Calculated properties

Formula, Symmetry, Case, Functional, Remark, Result
low-cristobalite SiO2(101) (single-silanol coverage: 4.9 nm⁻²), -, "band of the Si-O stretch of OH bonded to Si (mixed with the motion of the slab's own bonds; the higher in wavenumber of 2 such; one mode per cell) at the reacting site after the step O-H* + Mo(NtBu)2(NMe2)2 → O-Mo(NtBu)2(NMe2)* + HNMe2, simulation cell of 1.6 nm²", DFT (PBEsol), "not checked against measurements; the product may have lower forms; rough, from few k-points", "infrared intensity per cell, sum of the two in-plane polarizations 130 km/mol"
gaseous Te(tBu)2⁺, -, "doublet, cation of: bis(tert-butyl)tellurium", ωB97X-D3(BJ), -, Hirshfeld charge on Te 0.56 e; Hirshfeld charge on each tert-butyl ligand 0.22 e; unpaired spin population on tellurium from Hirshfeld analysis 0.89; Hirshfeld spin population on each tert-butyl ligand 0.06
a-InGaZnO4, -, "O atom (of a hydroxyl; neighbours In at 2.14 Å (which has 6 O), Zn at 2.21 Å (6 O); H at 0.981 Å; 0.98 Å from the defect) at interstitial H (charge +1; as a hydroxyl; nearest metals Zn at 2.5 Å, Zn at 2.5 Å, In at 2.6 Å, In at 2.8 Å and In at 3.1 Å)", HSE06 on r2SCAN geometries, such values missed their lab check; a learned potential made the glass; includes a lasting rearrangement of the glass, C_Q(¹⁷O) 6.41 MHz; EFG asymmetry parameter η 0.70
CCHC(C)CHC adsorbed on Ru(10-11), -, -, r2SCAN+rVV10//rev-vdW-DF2, the same calculation in rev-vdW-DF2 missed its lab check, ΔE_f [CH4(g)/H2(g) reference] 5.83 eV
pristine W(110) compared to a-SiO2 with a surface OH density of 4.1 per nm², -, "initial uptake of Hf(NO3)4 after the inhibitor (dimethylamino)trimethylsilane (100 Pa; a full layer wherever it stays), precursor partial pressure 10 Pa", transition-state theory on optB88-vdW//r2SCAN+rVV10 (no better than guessing on published processes), "r2SCAN+rVV10 missed its lab check on sticking probabilities; first steps on ideal surfaces, not a film's selectivity; one patch of a glass that a learned potential made; the slab has a lower form; this approach missed its lab check on selectivity; uptake on SiO2 may be too high; uptake on W(110) may be too high", log10 uptake rate on W(110) minus log10 uptake rate on SiO2 at 150 °C 19.8; log10 uptake rate on W(110) minus log10 uptake rate on SiO2 at 250 °C 17.2
gaseous Mo(C4H6)(CO)4⁻, -, "doublet, rearranged, anion of: (butadiene)tetracarbonylmolybdenum", ωB97X-D3(BJ), -, zero point energy (ZPE) 3.231 eV
bare TiN(100) surface, -, "MoO2Cl2 adsorbed on a full inhibitor layer of 1,2,4-triazole (bound by triazole → C2H2N3* + ½ H2; 5.6 per nm²), less one molecule per cell,, supercell area of 1.78 nm²", transition-state theory on rev-vdW-DF2//r2SCAN+rVV10, not checked against measurements; with estimated vibrations, Arrhenius activation energy of molecular desorption at 400 °C 1.26 eV; log10 of the molecular desorption rate constant in s⁻¹ at 250 °C 6.9; log10 of the molecular desorption rate constant in s⁻¹ at 400 °C 9.7; log10 of the molecular desorption rate constant in s⁻¹ at 550 °C 11.4
wurtzite GaN doped with 16.7% Lu on the cation sites, -, "(0001) film, -3% biaxial strain, Ga40Lu8N48 SQS cell, homogeneous polarization switching via the h-BN-like structure", r2SCAN+rVV10, -, volume per cation at the transition state 25.23 Å3; transition-state c/a ratio 1.834; calculated band gap (at the transition state) 1.66 eV
CCCCC adspecies on the Si termination of Mo3Si(110), -, -, r2SCAN+rVV10//rev-vdW-DF2, the same calculation in rev-vdW-DF2 missed its lab check, ΔE_f [CH4(g)/H2(g) reference] 9.34 eV
β-Si3N4(0001) surface with 6.0 NH2 and 6.0 NH groups per nm², -, "intact adsorbed SiCl4, adsorption density 0.67 nm⁻²", r2SCAN on r2SCAN+rVV10 geometries, -, change in the vacuum energy level from the adsorbate-free to the adsorbate-covered surface 1.32 eV
amorphous Ga-Zn oxide (Ga:Zn = 1:5), -, "O atom (bonded to 2 Ga and 2 Zn at 1.86 to 2.06 Å), defect-free, quenched sample 2", HSE06 on r2SCAN geometries, such values missed their lab check; a learned potential made the glass, C_Q(¹⁷O) -2.09 MHz
AlClI* → AlCl* + I* on Al/Sc-terminated Al3Sc(111), -, -, r2SCAN+rVV10//rev-vdW-DF2, this method puts whole depositions too far uphill, reaction energy at infinite separation of the adsorbed species -0.32 eV
"freestanding (10-10)-oriented film of wurtzite ZnO (P63mc, 6 cation layers thick)", -, "2×1 lateral supercell (A = 34 Å²), top and bottom surfaces each carrying 3 HF", one-shot HSE06 on r2SCAN+rVV10 orbitals and geometries, not checked against measurements; sensitive to the arrangement of H; the k-mesh can miss a band edge, "electron affinity (EA) based on the bulk conduction band edge, averaged over the top and bottom surfaces 4.89 eV"
iridium–mercury neutral-atom pair in isolation, -, "CM-frame energies, classical scattering off the repulsive wall of the lowest electronic state found", scalar-relativistic Hartree-Fock, not checked against measurements, cross section for momentum transfer at an energy of 100 eV 6.00 Å²; cross section for momentum transfer at an energy of 300 eV 3.91 Å²; cross section for momentum transfer at an energy of 1000 eV 2.31 Å²; cross section for momentum transfer at an energy of 3000 eV 1.35 Å²
baddeleyite (zirconia), -, "substitutional tungsten on the zirconium site, overall spin moment 1 μB when the defect charge is +1, 2 μB when it is 0", DD-r2SCAN, -, (+/0) charge transition level above the VBM 3.79 eV; donor ionization energy (+/0) 2.22 eV
polar o-ZrO2 co-doped with cation-site Ta (12.5%) and anion-site N (6.25%), -, "stress-free, one SQS (Zr28Ta4O60N4), homogeneous switching, polar layers become spacers and spacers become polar", r2SCAN+rVV10, the band's highest image may be no saddle; another path to the same state is lower, volume per cation at the transition state 36.00 Å3; calculated band gap (at the transition state) 3.93 eV
excess Al atom in non-crystalline Zr61Ni39, -, "seeded in the largest open-volume sites and relaxed, site-averaged", PBEsol on r2SCAN geometries, the same calculation in r2SCAN missed its lab check; a learned potential made the glass; other atoms move most in some hops; single hops understate the barrier to diffusion, "single-hop diffusion barrier, easiest hop 0.87 eV"
nickel disilicide (NiSi2), Fm-3m, off-center O on Si's site, DFT (r2SCAN), not checked against measurements; the real crystal may never be dilute in its defects, "defect formation energy relative to the lowest-energy O site at the Ni-rich limit where a native defect becomes spontaneous 0.00 eV; defect formation energy relative to the lowest-energy O site at the Si-rich limit where a native defect becomes spontaneous 1.83 eV; formation energy relative to the most stable O site, at the midpoint of the chemical potential range 0.70 eV"
amorphous In-Ga-Zn oxide (In:Ga:Zn = 1:3:2), -, "O atom (bonded to 1 In, 2 Ga and 1 Zn; to 2 Ga and 1 Zn without the defect; 2.84 Å from the defect) at an O vacancy holding two H (charge +2; as one H on metal and a hydroxyl; the missing O was bonded to 2 Ga and 1 Zn; nearest metals Ga at 1.9 Å, Ga at 2.0 Å, Zn at 2.9 Å, Ga at 3.3 Å and Ga at 3.3 Å)", DFT (r2SCAN), such values missed their lab check; a learned potential made the glass, C_Q(¹⁷O) -3.79 MHz; EFG asymmetry parameter η 0.77
amorphous Ta2O5 with 4.7 OH/nm², -, "reaction [C6H6N]* + Ru(tmm)(CO)3 → [C6H6N]Ru(tmm)(CO)2* + CO (Ru(tmm)(CO)3 = tricarbonyl(trimethylenemethane)ruthenium) at a full inhibitor layer of aniline (bound by aniline + OH* → C6H6N* + H2O; 3.9 per nm²), less one molecule per cell,, supercell area of 1.27 nm²", optB88-vdW//r2SCAN+rVV10, not checked against measurements; one patch of a glass that a learned potential made; the slab has a lower form, energy of the adsorbed products relative to the separated reactants 1.26 eV; ΔE_r for non-interacting reactants going to non-interacting products 1.43 eV
the reaction NH* + O* → OH* + N* on Si-terminated IrSi(011) (axes b < a < c), -, -, rev-vdW-DF2, not checked against measurements, reaction energy at infinite separation of the adsorbed species -0.37 eV
amorphous In-Ga oxide (In:Ga = 1:1), -, "O atom (bonded to 2 In and 1 Ga; to 1 In and 2 Ga without the defect; 3.39 Å from the defect) at interstitial H (charge -1; as a hydroxyl; nearest metals Ga at 2.4 Å, Ga at 2.4 Å, Ga at 2.6 Å, In at 2.9 Å and In at 3.1 Å)", DFT (r2SCAN), "not checked against measurements; a learned potential made the glass; it may ionize in a larger cell; metals trap two of the electrons, and in HSE06 such forms are almost never as stable as charge +1; includes a lasting rearrangement of the glass; without the cell's charged background, about 0.2 eV higher per unit of positive charge; with the core hole its sign may differ", "initial-state O 1s core-level binding energy shift relative to the O average in the defect-free film -0.20 eV; O 1s binding energy shift in the initial-state approximation, relative to the same atom without the defect -0.60 eV"
hydrogen-terminated silicon (100)-(2×1) with one hydrogen atom at each end of every dimer, -, "band of the C-H stretch of CH bonded to two C and Ru (5 modes per cell) at the reacting site after the step Si-H* + RuCp2 → Si-Ru(C5H5)* + CpH, simulation cell of 1.2 nm²", DFT (PBEsol), the product may have lower forms, intensity-weighted average harmonic wavenumber 3148 cm^-1
amorphous Ga-Zn oxide (Ga:Zn = 1:2), -, "O atom (bonded to 2 Ga and 1 Zn; 2.38 Å from the defect) at an O vacancy (charge +2; the missing O was bonded to 4 Zn; nearest metals Zn at 2.2 Å, Zn at 2.6 Å, Zn at 3.0 Å, Ga at 3.1 Å and Zn at 3.2 Å)", DFT (r2SCAN), such values missed their lab check; a learned potential made the glass, C_Q(¹⁷O) 4.16 MHz; EFG asymmetry parameter η 0.51